Calculated properties

HSE06 ΔSCF on r2SCAN+rVV10 geometries gives a Zr atom (in Br3Zr; bonded to 3 Br, and to 3 O of the surface) of the adsorbed product of the step O-H* + ZrBr4 → O-ZrBr3* + HBr on hydroxylated monoclinic ZrO$_2$($\bar{1}$11) surface (4.5 bridging OH/nm²) (coverage 0.75 per nm²) (remark: its lab check passed, but had no case like this; the product may have lower forms; less sure for a transition metal in a compound) a core-level Zr 3d5/2 binding-energy shift (relative to the substrate's own line) of 0.35 eV.
RPBE ΔSCF on r2SCAN+rVV10 geometries predicts that a Zr atom (bonded to 4 Cl, and to 3 Co of the surface) of intact adsorbed ZrCl4 on bare Co(0001) surface (coverage 1.19 per nm²) (remark: not checked against measurements; about the mean of a spin-split line; less sure for a transition metal in a compound) has a core-level Zr 3d5/2 binding-energy shift (relative to Zr bonded to 4 Cl in gaseous ZrCl4, after adding the adsorbate-free surface's work function) of -4.10 eV.